According to ωB97X-D3(BJ), the transition state of the gas-phase ligand metathesis of PtF₆ with SiH₂Cl₂ yielding PtClF₅ and SiH₂ClF (triplet path, step 1 of 2) has a Pt-F bond length (bond that breaks during the reaction) of 2.09 Å, a Pt-F Mayer bond order (bond broken by the reaction) of 0.28, a Si-Cl bond length (bond that breaks during the reaction) of 2.52 Å, a Si-Cl Mayer bond order (bond broken by the reaction) of 0.47, a Pt–Cl separation for the bond created by the reaction of 4.01 Å and a Pt-Cl Mayer bond order (bond formed by the reaction) of 0.00.